N3TaW2 (P-6m2); PET-OMat-S (machine-learned potential); formation energy -0.5 eV/atom
MoReTe4 (Cm); r²SCAN+rVV10 (remark: doubtful: it includes the strain energy of another functional's geometry); formation energy -0.1 eV/atom
ordered In0.5Ga0.5Sb (R-3m); PET-MAD-S 1.6 (machine-learned potential); formation energy 0.0 eV/atom
Al3O6Sc (Pm); DFT (PBEsol); formation energy -3.0 eV/atom
NbWO4 (Cmmm); r²SCAN+D3(BJ) (remark: doubtful: it includes the strain energy of another functional's geometry); formation energy -2.4 eV/atom
Ir3O8V (Cmmm); vdW-DF-C09 (remark: doubtful: it includes the strain energy of another functional's geometry); formation energy -1.5 eV/atom
TaMnC (I-4m2); PET-OMat-S (machine-learned potential) (remark: not the ground state); formation energy -0.1 eV/atom
InCuTa2O6 (R32); MACE-MPA-0 (machine-learned potential); formation energy -2.1 eV/atom
ordered HgSe0.75Te0.25 (Pmm2); DFT (PBEsol); formation energy -0.2 eV/atom
ordered Hf0.4Zr0.6N (R-3m); r2SCAN meta-GGA; formation energy -1.9 eV/atom
GeInS4Sb (R3m); r²SCAN+rVV10; formation energy -0.5 eV/atom
H4RbSc (I-4m2); MACE-MPA-0+D3(BJ) (machine-learned potential); formation energy -0.3 eV/atom